Computed values

With transition-state theory on rev-vdW-DF2//r2SCAN+rVV10, we obtain for the reaction Mo(NtBu)2(NMe2)2 → Mo(NtBu)2(NMe2)* + NMe2* (Mo(NtBu)2(NMe2)2 = bis(tert-butylimido)bis(dimethylamido)molybdenum) at a full inhibitor layer of aniline (bound by aniline → C6H6N* + ½ H2; 2.6 per nm²) on bare molybdenum(110) (1.54 nm² surface unit cell, gas-phase pressure of 10 Pa) (remark: not checked against measurements; from a constrained structure, not a true saddle; with estimated vibrations) a log10 of the rate constant of the reaction from the adsorbed state in s⁻¹ (250 °C) of -23.5.
With transition-state theory on rev-vdW-DF2//r2SCAN+rVV10, we obtain for the reaction Ru(EtCp)2 → Ru(EtCp)* + EtCp* (Ru(EtCp)2 = bis(ethylcyclopentadienyl)ruthenium) at a full inhibitor layer of acetic acid (bound by AcOH → C2H3O2* + ½ H2; 6.8 per nm²) on bare cobalt(0001) (1.47 nm² surface unit cell, gas-phase pressure of 10 Pa) (remark: not checked against measurements; a structure isn't fully relaxed; a surface atom is drawn up, over an unknown barrier; from a constrained structure, not a true saddle; with estimated vibrations) a log10 of the rate constant of the reaction from the adsorbed state in s⁻¹ (250 °C) of -39.1.
With transition-state theory on optB88-vdW//r2SCAN+rVV10, we obtain for the reaction [C4H4N]* + MoCl5 → Cl* + [C4H4N]MoCl4 at a full inhibitor layer of pyrrole (bound by pyrrole + OH* → C4H4N* + H2O; 2.7 per nm²) on amorphous Al2O3 with 7.2 OH per nm² (1.11 nm² cell, gas at 10 Pa) (remark: not checked against measurements; from a constrained structure, not a true saddle; one patch of a glass that a learned potential made; the slab has a lower form; with estimated vibrations) a log10 of the rate constant of the reaction from the adsorbed state in s⁻¹ (400 °C) of -0.3.
With transition-state theory on ωB97M-V//r2SCAN+rVV10, we obtain for the reaction Ru(CO)3(tmm·H)* + H2 → RuH(CO)3* + tmm·H2 on amorphous TiO2 with 4.1 OH per nm², carrying the product of O-H* + Ru(tmm)(CO)3 → O-Ru(CO)3(tmm·H)* (1.46 nm² cell, gas at 10 Pa) (remark: not checked against measurements; one patch of a glass that a learned potential made; with estimated vibrations) a log10 of the rate constant of the reaction from the adsorbed state in s⁻¹ (250 °C) of -2.9.
Calculations on the reaction O-[C4H12NSi]* + MoOCl4 → O-MoCl4(O[C4H12NSi])* at a full inhibitor layer of bis(dimethylamino)dimethylsilane (bound by SiMe2(NMe2)2 + H* → SiC4H12N* + C2H7N; 2.1 per nm²), less one molecule per cell, on amorphous SiO$_2$ with 4.1 OH/nm² (1.45 nm² surface unit cell, gas-phase pressure of 10 Pa) with transition-state theory on optB88-vdW//r2SCAN+rVV10 (remark: not checked against measurements; one patch of a glass that a learned potential made; the adsorbed precursor is ionized, so this holds only at about one per cell; the reference layer relaxed to a lower form; the slab has a lower form; with estimated vibrations) yield a log10 of the rate constant of the reaction from the adsorbed state in s⁻¹ (400 °C) of -4.1.
With transition-state theory on optB88-vdW//r2SCAN+rVV10, we obtain for the reaction O-[C4H12NSi]* + HfCp(OMe)3 → O-Hf(C5H5)(OMe)2* + [C4H12NSi]OMe (HfCp(OMe)3 = (cyclopentadienyl)trimethoxohafnium) at a full inhibitor layer of bis(dimethylamino)dimethylsilane (bound by SiMe2(NMe2)2 + H* → SiC4H12N* + C2H7N; 1.7 per nm²), less one molecule per cell, on amorphous HfO$_2$ with 6.7 OH/nm² (1.19 nm² surface unit cell, gas-phase pressure of 10 Pa) (remark: not checked against measurements; one patch of a glass that a learned potential made; with estimated vibrations) a log10 of the rate constant of the reaction from the adsorbed state in s⁻¹ (250 °C) of -4.8.
Calculations on the reaction [C6H17N2Si]* + HfCp(NMe2)3 → NMe2* + [C6H17N2Si]Hf(C5H5)(NMe2)2* (HfCp(NMe2)3 = (cyclopentadienyl)tris(dimethylamido)hafnium) at a full inhibitor layer of bis(dimethylamino)dimethylsilane (bound by SiMe2(NMe2)2 → SiC6H17N2* + ½ H2; 1.9 per nm²) on bare ruthenium(0001) (1.57 nm² surface unit cell, gas-phase pressure of 10 Pa) with transition-state theory on optB88-vdW//r2SCAN+rVV10 (remark: not checked against measurements; a structure isn't fully relaxed; from a constrained structure, not a true saddle; with estimated vibrations) yield a log10 of the rate constant of the reaction from the adsorbed state in s⁻¹ (250 °C) of -23.3.
Calculations on the reaction HfCp(OMe)3 → Hf(OMe)3* + C5H5* (HfCp(OMe)3 = (cyclopentadienyl)trimethoxohafnium) on bare tungsten(110) (1.13 nm² surface unit cell, gas-phase pressure of 10 Pa) with transition-state theory on rev-vdW-DF2//r2SCAN+rVV10 (remark: this method missed its lab check on sticking probabilities; with estimated vibrations) yield a log10 of the rate constant of the reaction from the adsorbed state in s⁻¹ (250 °C) of 0.8.